| formula | case | method | remark | infrared intensity gained (per cell, as that of one line of the same height) [km/mol] |
|---|---|---|---|---|
| OH-terminated α-cristobalite SiO2(101) with 4.9 single Si-OH groups per nm² | gain peak (mostly the symmetric C-H stretch of CH3 bonded to N) in the infrared difference spectrum (after less before, reacting groups only, field normal to the surface, 20 cm-1 line width) of the step O-H* + SiMe2(NMe2)2 → O-SiMe2(NMe2)* + HNMe2, 1.6 nm² cell | r2SCAN+rVV10 | not checked against measurements; the product may have lower forms | 30 |
| otherwise H-terminated Si(111) | gain peak (mostly the Si-H stretch of SiH bonded to three Si) in the infrared difference spectrum (after less before, reacting groups only, field normal to the surface, 20 cm-1 line width) of the step SiH4(g) → SiH3* + H* (at two neighbouring top atoms (bare Si and bare Si)), 1.2 nm² cell | r2SCAN+rVV10 | not checked against measurements; this method's intensities are noisy on Si and Ge, and weak ones by twofold or more; the product may have lower forms | 10 |
| hydroxylated α-Al2O3(0001) slab bearing 15.3 bridging OH per square nanometer of surface | gain peak (mostly the O-H stretch of hydrogen-bonded OH bonded to two Al) in the infrared difference spectrum (after less before, reacting groups only, field normal to the surface, 20 cm-1 line width) of the step O-H* + SiCl4 → O-SiCl3* + HCl, 1.4 nm² cell | r2SCAN+rVV10 | not checked against measurements; the product may have lower forms | 130 |
| β-Si3N4(0001) with 6.0 NH2/nm² and 6.0 NH/nm² | gain peak (mostly the bend of NH bonded to Hf and Si) in the infrared difference spectrum (after less before, reacting groups only, field normal to the surface, 20 cm-1 line width) of the step N-H* + Hf(MeCp)2Me(OMe) → N-Hf(MeCp)2(OMe)* + CH4, 1.5 nm² cell | r2SCAN+rVV10 | not checked against measurements; the product may have lower forms | 85 |
| otherwise H-terminated Ge(110) | gain peak (mostly the symmetric Ge-H stretch of GeH3 bonded to Ge) in the infrared difference spectrum (after less before, reacting groups only, field normal to the surface, 20 cm-1 line width) of the step GeH4(g) → GeH3* + H* (at two bonded surface atoms (bare Ge and bare Ge)), 1.4 nm² cell | r2SCAN+rVV10 | not checked against measurements; this method's intensities are noisy on Si and Ge, and weak ones by twofold or more; the product may have lower forms | 44 |
| hydroxylated (-111) face of monoclinic-phase HfO2 with singly coordinated OH at 2.3 nm⁻² and bridging OH at 2.3 nm⁻² | gain peak (mostly the O-C stretch of C bonded to Mo and O; the higher in wavenumber of 2 such) in the infrared difference spectrum (after less before, reacting groups only, field normal to the surface, 20 cm-1 line width) of the step Mo(CO)6 → Mo(CO)5* + CO, 1.3 nm² cell | r2SCAN+rVV10 | not checked against measurements; the product may have lower forms | 520 |
| clean Si0.75Ge0.25(001)-2×1 | gain peak (mostly the symmetric Ge-H stretch of GeH3 bonded to Si) in the infrared difference spectrum (after less before, reacting groups only, field normal to the surface, 20 cm-1 line width) of the step GeH4(g) → GeH3* + H* (at the two atoms of one dimer (bare Si and bare Si)), 2.4 nm² cell | r2SCAN+rVV10 | not checked against measurements; this method's intensities are noisy on Si and Ge, and weak ones by twofold or more; the product may have lower forms | 6.7 |